Computed values

Formula & Symmetry & Method & Result \\
\hline
MgFe4P12O36 & P1 & r²SCAN+U & average Bader volume of Mg 4.7 Å3; average Bader volume of Fe 8.5 Å3; average Bader volume of P 2.8 Å3; average Bader volume of O 15.3 Å3 \\
RuAgAs & P4/nmm & DFT (r2SCAN) & average Bader volume of Ru 15.4 Å3; average Bader volume of Ag 18.5 Å3; average Bader volume of As 16.9 Å3 \\
Mg4ZnGa2 & Cmcm & DFT (r2SCAN) & average Bader volume of Mg 7.6 Å3; average Bader volume of Zn 38.2 Å3; average Bader volume of Ga 34.2 Å3 \\
Ba$_{2}$CaCu$_{4}$O$_{8}$ & Cmmm & DFT (r2SCAN) & average Bader volume of Ba 21.8 Å3; average Bader volume of Ca 11.0 Å3; average Bader volume of Cu 11.1 Å3; average Bader volume of O 12.7 Å3 \\